{"compound": "LiGe₃SbTe₅", "space_group": "R3m", "system": "temperature: 600, doping: 19", "method": "a constant relaxation time in r2SCAN with spin-orbit coupling", "S (ne = 10¹⁹ cm⁻³, T = 600 K, constant τ) [μV/K]": -220, "thermopower at 600 K for 10¹⁹ cm⁻³ hole doping within the constant scattering time approximation [μV/K]": 302}
{"compound": "Zn2Sn2Sb3P", "space_group": "C2", "system": "temperature: 600, bands: hse06, doping: 19", "method": "Boltzmann transport at a constant relaxation time (r2SCAN's bands fitted to HSE06's, with spin-orbit coupling)", "S (ne = 10¹⁹ cm⁻³, T = 600 K, constant τ) [μV/K]": -238, "conductivity effective mass m*c for 10¹⁹ cm⁻³ n-type doping at 600 K [m_0]": 0.16, "Fermi surface complexity factor at an electron concentration of 10¹⁹ cm⁻³ and 600 K": 2.6, "doping-optimized n-type power factor at 600 K for a 10 fs scattering time [μW/(cm K²)]": 20.3, "doping-optimised n-type power factor along the most favourable axis at 600 K for a 10 fs scattering time [μW/(cm K²)]": 23.2, "ratio of the maximum n-type power factor along the best axis to the worst-axis power factor at the same carrier concentration and 600 K": 1.5}
{"compound": "thallium bismuth selenide TlBiSe₂", "space_group": "R3̄m", "system": "temperature: 600, bands: hse06, doping: 19", "method": "Boltzmann transport at a constant relaxation time (r2SCAN's bands fitted to HSE06's, with spin-orbit coupling)", "S (ne = 10¹⁹ cm⁻³, T = 600 K, constant τ) [μV/K]": -164, "conductivity effective mass m*c for 10¹⁹ cm⁻³ n-type doping at 600 K [m_0]": 0.17, "Fermi surface complexity factor at an electron concentration of 10¹⁹ cm⁻³ and 600 K": 1.1, "doping-optimized n-type power factor at 600 K for a 10 fs scattering time [μW/(cm K²)]": 16.0, "doping-optimised n-type power factor along the most favourable axis at 600 K for a 10 fs scattering time [μW/(cm K²)]": 16.9, "ratio of the maximum n-type power factor along the best axis to the worst-axis power factor at the same carrier concentration and 600 K": 1.2}
{"compound": "rubidium silver phosphide Rb₃Ag₃P₂", "space_group": "R3̄m", "system": "temperature: 600, doping: 19", "method": "a constant relaxation time in r2SCAN with spin-orbit coupling", "S (ne = 10¹⁹ cm⁻³, T = 600 K, constant τ) [μV/K]": -336, "thermopower at 600 K for 10¹⁹ cm⁻³ hole doping within the constant scattering time approximation [μV/K]": 538}